Simulation summary

the RPA on formation and cohesion (on r2SCAN's orbitals) run on Mn2Co3Si (Cmmm, no. 65) finished: E_coh (RPA) = 3.90 eV per atom